r2SCAN+rVV10 predicts that a-In8Ga5Te87 (remark: a learned potential made the glass) has a mass per unit volume of 5.73 g/cm^3.
r2SCAN+rVV10 predicts that a-Ge20Se59Te21 (remark: a learned potential made the glass) has a mass per unit volume of 4.59 g/cm^3.
r2SCAN+rVV10 predicts that a-As38Ge27Se35 (remark: a learned potential made the glass) has a mass per unit volume of 4.66 g/cm^3.
r2SCAN+rVV10 predicts that amorphous Zn64In22Zr14 oxide (remark: a learned potential made the glass) has a mass per unit volume of 5.94 g/cm^3.
r2SCAN+rVV10 gives amorphous 57.8SnO2-31.1ZnO-11.1Al2O3 (mol%) (remark: a learned potential made the glass) a density (d) of 5.857 g/cm^3, an E-modulus of 131.283 GPa, an average coordination number of the cations of 5.216, a mean bond distance of 2.007 Å and a formation energy per atom (E_form) of -1.994 eV per atom.
r2SCAN+rVV10 gives amorphous Hf62Al38 oxynitride with 40% N (remark: a learned potential made the glass) a density (d) of 7.811 g/cm^3, an E-modulus of 158.908 GPa, an average coordination number of the cations of 5.300, a mean bond distance of 2.039 Å and a formation energy per atom (E_form) of -2.698 eV per atom.
DFT (r2SCAN) predicts that Ni50B28W22 metallic glass (remark: a learned potential made the glass) has a mass per unit volume of 11.6 g/cm^3.
r2SCAN+rVV10 gives amorphous 87TiO2-7.3Ta2O5-2.8Bi2O3-2.8Ga2O3 (mol%) (remark: a learned potential made the glass) a density (d) of 4.928 g/cm^3, an E-modulus of 110.027 GPa, an average coordination number of the cations of 5.595, a mean bond distance of 1.961 Å and a formation energy per atom (E_form) of -3.116 eV per atom.
r2SCAN+rVV10 gives a-As28Ge17Se55 (remark: a learned potential made the glass) a density (d) of 4.346 g/cm^3, an E-modulus of 17.041 GPa, an average CN of 2.620, a mean bond distance of 2.417 Å and a formation energy per atom (E_form) of -0.103 eV per atom.
r2SCAN+rVV10 predicts that amorphous 71Al2O3-29Nb2O5 (mol%) (remark: a learned potential made the glass) has a mass per unit volume of 3.84 g/cm^3.
a learned potential predicts that a-Si0.63Ta0.37O1.814N0.247 has a mass per unit volume of 4.150 g/cm^3, an atom density of 65.315 atoms/nm³ and an average coordination number of the cations of 4.406.
r2SCAN+rVV10 predicts that a-Si0.93Mg0.07O0.246N1.122 (remark: a learned potential made the glass) has a density (d) of 2.932 g/cm^3, an E-modulus of 217.069 GPa, an average coordination number of the cations of 4.040, a mean bond distance of 1.760 Å and a formation energy per atom (E_form) of -1.369 eV per atom.
r2SCAN+rVV10 gives amorphous Ge30Sb8Se35Te27 (remark: a learned potential made the glass) a density (d) of 4.947 g/cm^3, an E-modulus of 19.977 GPa, an average CN of 2.697, a mean bond distance of 2.555 Å and a formation energy per atom (E_form) of -0.083 eV per atom.
r2SCAN+rVV10 predicts that a-Ge39Sn8Te53 (remark: a learned potential made the glass) has a mass per unit volume of 5.61 g/cm^3.
a learned potential gives amorphous Si85Sc15 oxynitride with 27% N a mass per unit volume of 2.670 g/cm^3, an atom density of 76.268 atoms/nm³ and an average coordination number of the cations of 4.199.
r2SCAN+rVV10 predicts that a-Si0.62Al0.38O0.849N0.641 (remark: a learned potential made the glass) has a density (d) of 2.924 g/cm^3, an E-modulus of 171.550 GPa, an average coordination number of the cations of 4.120, a mean bond distance of 1.744 Å and a formation energy per atom (E_form) of -2.172 eV per atom.
DFT (r2SCAN) gives amorphous W76Nb18Zr6 (remark: a learned potential made the glass) a density (d) of 15.574 g/cm^3, an average CN of 12.816, a mean bond distance of 2.933 Å and a formation energy per atom (E_form) of 0.343 eV per atom.
r2SCAN+rVV10 gives amorphous 40.7HfO2-19.8Al2O3-39.5ZrO2 (mol%) (remark: a learned potential made the glass) a density (d) of 6.356 g/cm^3, an E-modulus of 153.861 GPa, an average coordination number of the cations of 5.889, a mean bond distance of 2.038 Å and a formation energy per atom (E_form) of -3.545 eV per atom.
r2SCAN+rVV10 gives amorphous 41.8La2O3-58.2SiO2 (mol%) (remark: a learned potential made the glass) a density (d) of 5.056 g/cm^3, an E-modulus of 71.890 GPa, an average coordination number of the cations of 5.942, a mean bond distance of 2.276 Å and a formation energy per atom (E_form) of -3.499 eV per atom.
r2SCAN+rVV10 predicts that amorphous 77Ta2O5-23TiO2 (mol%) (remark: a learned potential made the glass) has a mass per unit volume of 7.23 g/cm^3.
DFT (r2SCAN) predicts that amorphous Mo59Ta29Ni12 (remark: a learned potential made the glass) has a density (d) of 11.979 g/cm^3, an average CN of 12.78, a mean bond distance of 2.876 Å and a formation energy per atom (E_form) of 0.182 eV per atom.
DFT (r2SCAN) predicts that a-Ti62N26Zn12 (remark: a learned potential made the glass) has a density (d) of 5.070 g/cm^3, an average CN of 10.777, a mean bond distance of 2.667 Å and a formation energy per atom (E_form) of -0.900 eV per atom.
r2SCAN+rVV10 gives amorphous Al35Zn34In31 oxide (remark: a learned potential made the glass) a density (d) of 5.175 g/cm^3, an E-modulus of 112.345 GPa, an average coordination number of the cations of 4.643, a mean bond distance of 1.983 Å and a formation energy per atom (E_form) of -2.244 eV per atom.
r2SCAN+rVV10 gives a-Ge23Sb18Se59 (remark: a learned potential made the glass) a mass per unit volume of 4.80 g/cm^3.